Simulation summary

Q: What does TASK give for Al in the Ge dangling-bond site backed by two Ge and one O, near the interface between GeO2 and Ge(001) (depth in Ge = 0.8 Å, relative to interface 1) (remark: one site in one model; shallow levels aren't counted; the defect moves or rebonds away from this site)?
A: The single stable charge state over the full range of EF in the Ge gap is -2 e.